Calculated properties

compound, space group, case, theory, remark, result
PdSi, "Pnma, no. 62", 0.2 at% Pd above stoichiometry, RPBE + dilute-defect thermodynamics, the same calculation in r2SCAN missed its lab check on diffusion in compounds, "effective activation energy at 300 °C of diffusion by the Pd vacancy, formation plus migration (along b) 2.88 eV; effective activation energy at 300 °C of diffusion by the Si vacancy, formation plus migration (along b) 0.83 eV; effective activation energy at 300 °C of diffusion by the Pd antisite-vacancy pair, formation plus migration (along b) 0.80 eV; effective activation energy at 300 °C of diffusion by the Pd interstitial, formation plus migration (along b) 2.37 eV; effective activation energy at 300 °C of diffusion by the Si interstitial, formation plus migration (along b) 3.68 eV"
Pd2Al3, P-3m1, 0.2 at.% excess Al, PBEsol + dilute-defect thermodynamics, the same calculation in r2SCAN missed its lab check on diffusion in compounds; a lower path may exist, "effective activation energy at 300 °C of diffusion by the Pd vacancy, formation plus migration (along c) 2.98 eV; effective activation energy at 300 °C of diffusion by the Al antisite-vacancy pair, formation plus migration (along c) 2.87 eV; effective activation energy at 300 °C of diffusion by the Pd antisite-vacancy pair, formation plus migration (along c) 6.25 eV; effective activation energy at 300 °C of diffusion by the divacancy, formation plus migration (along c) 4.06 eV; effective activation energy at 300 °C of diffusion by the Pd interstitial, formation plus migration (along c) 5.53 eV"